DFT results

At the r2SCAN+SOC level, the (010) surface of Ca3Zn2As4 (C2/m) (4.1 Å film) (remark: doubtful: it includes the strain energy of another functional's geometry) shows a specific surface energy of 0.82 J m-2.

At the r2SCAN level, a neutral As interstitial in InAl2NAs2 (I-4m2) (30-atom cell, from the pure elements) shows an energy of formation of 0.03 eV.

According to HISS, a sheet of RhPCl2 (P3m1, #156) (3-layer) has a theoretical bandgap energy of 2.13 eV.

At the TM level, a neutral La vacancy in La2CuZnSi2 (P-6m2) (24-atom cell, from the pure elements) (remark: doubtful: it includes the strain energy of another functional's geometry) shows an energy of formation of 4.67 eV.

At the HSE06 level, ScIrCoIn (F-43m, #216) shows a density of electronic states g(E) within roughly 0.4 eV on either side of the Fermi level of 0.225 states/eV per atom.

At the r2SCAN level, Sn2Ge8S2Te7Se (Pm) (remark: doubtful: it includes the strain energy of another functional's geometry) shows a formation energy of -0.09 eV/atom.

According to OFR2, Pt replacing Ir in Ca2IrInN (P4/mmm, #123) (1 in every 6 substituted) (remark: doubtful: it includes the strain energy of another functional's geometry) has a substitution energy E_sub of 0.06 eV.

According to r2SCAN, K2Sc2TeSeS2 (Cm, #8) has a bulk modulus B_0 of 43 GPa.

According to HSE06, a neutral missing Ta atom in Ta2Pt9Ag (P4/mmm, #123) (24-atom supercell) has a density of electronic states g(E) within roughly 0.4 eV on either side of the Fermi level of 0.572 states/eV per atom.

At the LDA level, a sheet of Bi5SbS3Te6 (Cm) (1 layer) (remark: doubtful) shows an ionisation energy of 5.29 eV.

At the BLYP level, Ti2WCo (Cmmm, #65) shows a net spin moment of 0.01 μ_B/atom.

At the r2SCAN level, Au substituting for Pt (next to 3 Ge, 5 Pt and 2 Si) in Pt6Ge3Si (C2/m) (1 in 18) shows an a of 12.40 Å, a unit-cell parameter b of 3.373 Å, a length of lattice vector c of 7.629 Å, a mean dopant–neighbour distance over the 10 closest atoms of 2.771 Å and a ΔV_atom/V_atom of 0.784 %.

According to PBEsol, the (10-10) face of Sc2Au4ZnGa (R-3m, #166) (6.6 Å thick film) has a specific surface energy of 1.25 J m-2.

According to HSE06, the (110) face of wolframite-type FeMoO4 (7.1 Å thick film) (remark: doubtful: it includes the strain energy of another functional's geometry) has a specific surface energy of 1.40 J m-2.

At the PBEsol level, Mg2MnSe3 (Cm, #8) (remark: not the ground state; doubtful: it relaxed to a cell whose proportions differ from the given one's by over 8%) shows a theoretical maximum gap around the Fermi energy of 1.188 eV and a theoretical E_LUMO − E_HOMO of 1.188 eV.

According to r2SCAN, Ir replacing Rh in YRhPdIn (F-43m, #216) (1 in every 8 substituted) has an a of 6.681 Å, a mean dopant–neighbour distance over the 8 closest atoms of 2.890 Å and a ΔV_atom/V_atom of 0.068 %.